Calculated properties

* Al₄As₄SeZn (R3m, No. 160): r2SCAN+rVV10 theoretical density 4.04 g/cm^3, energy relative to competing phases 3 meV atom⁻¹, cohesive energy per atom 3.81 eV per atom
* CaO₆SnTi₂ (Amm2, No. 38): r²SCAN average volume per atom 13 Å³ per atom
* Cd₇MgSe₈ (F4̄3m, No. 216): DD-RSH-CAM with spin-orbit coupling calculated E_gap 2.1 eV
* LuPtSi (Pnma, No. 62): Eliashberg theory (on r2SCAN's linear response, with PBEsol's spin-orbit correction) Sommerfeld coefficient γ (r2SCAN, SOC-corrected where applicable) 3.53 mJ/(mol K²), superconducting transition temperature from anisotropic Eliashberg theory in r2SCAN, including any correction for spin-orbit coupling 0.5 K, EPC constant λ 0.43, Tc from the isotropic Eliashberg equations using r2SCAN with any SOC correction applied 0.5 K, clean-limit London penetration depth (r2SCAN, with any spin-orbit correction) 61 nm, coherence length ξ of the defect-free superconductor from r2SCAN, with any correction for spin-orbit interaction 1155 nm
* Cu₅In (P6̄2m, No. 189): r²SCAN average volume per atom 13 Å³ per atom
* KNbO₂(SeO₄)·H₂O (P2₁/c, No. 14): HSE calculated E_gap 5.1 eV
* NiP₂Rb₂ (Cmcm, No. 63): r2SCAN+rVV10 r2SCAN Boltzmann-transport lattice thermal conductivity κl along the best-conducting direction at 300 K 1.84 W m⁻¹ K⁻¹
* CoGe₂Th (Cmcm, No. 63): r²SCAN net magnetic moment μ 0.0 μB per atom